Calculations on the etch step CH3F(g) → CH3 (on 1 Ge) + F (on 1 Si) (CH3F breaking its C-F bond) on bare Si0.5Ge0.5(100), with buckled dimers (p(2×2)) (1.22 nm² cell) with r2SCAN+rVV10 (remark: not checked against measurements; one random arrangement of the alloy) yield an intrinsic activation barrier (referenced to the adsorbed reactants) of 0.20 eV, an energy of the transition state with respect to the infinitely separated reactants of -0.26 eV, a reverse activation energy of 2.94 eV and an overall E_a (max. rise from any state to a later state) of 0.20 eV. With DFT (LDA), we obtain for polar orthorhombic (Pca21) Hf0.5Zr0.5O2 with La on 6.25% of the cation sites and W on 3.12% of the cation sites (stress-free, one quasi-random Zr15Hf14La2WO64 cell) (remark: not checked against measurements) a Hill bulk modulus, B_H of 217 GPa and an isotropic aggregate shear modulus, (G_V + G_R)/2 of 104 GPa. Calculations on Cr substituting for In (Cr_In) in bixbyite In2O3 (charge +2, spin 1/2, on the In site with 6 O at a mean 2.19 Å, about C2 symmetry, nucleus: In with 6 O at 2.12 to 2.32 Å, 3.35 Å from the atom with the most spin, mean of 2 alike) with PBEsol on HSE06 geometries (remark: the isotropic part lacks core polarization) yield an isotropic hyperfine coupling constant a_iso for ¹¹⁵In of 123 MHz and an axial component of the ¹¹⁵In hyperfine tensor, (A∥ − a_iso)/2 of 3.89 MHz. With RPBE + transition-state theory with a kT/h prefactor, we obtain for an unsaturated bond on a Ga atom bonded to three N atoms, close to the interface of SiO2 on the polar faces of GaN (0.7 Å into the GaN from interface 1, the Ga face, (0001), of GaN against SiO2, total charge 0, reaction: among the atoms of Ga-H + H′2, a step that breaks Ga-O, Ga-H and H-H and forms Ga-H and H-H) (remark: one path at one site in one model; a more direct path may be much lower; not checked against measurements) an order of magnitude, log10(k/s⁻¹), of the forward rate with zero-point vibrational energy correction at 125 °C of 1.6 and an order of magnitude, log10(k/s⁻¹), of the forward rate with zero-point vibrational energy correction at 400 °C of 6.4.